{"compound": "NiAgCu₂", "space_group": "R3m, #160", "method": "LDA", "calculated band gap [eV]": 0.00}
{"compound": "KRbTiBrCl₅", "space_group": "Imm2, #44", "method": "PBEsol", "cell volume per atom [Å³/atom]": 27.2}
{"compound": "K₂TiSnO₆", "space_group": "P4mm, #99", "system": "Mn at the Ti position, 1 in 4", "method": "r2SCAN", "remark": "doubtful", "electronic DOS in a window of about ±0.4 eV centered on the Fermi energy [states/eV per atom]": 0.389, "near-E_F spin polarization [%]": -68.99, "net spin magnetic moment per cell [Bohr magnetons]": 7, "largest on-site spin moment [Bohr magnetons]": 0.707}
{"compound": "Ca₄Mg", "space_group": "I4/m, #87", "system": "neutral Ca vacancy, 25-atom cell", "method": "r2SCAN+D3(BJ)-ATM", "electronic DOS in a window of about ±0.4 eV centered on the Fermi energy [states/eV per atom]": 1.045}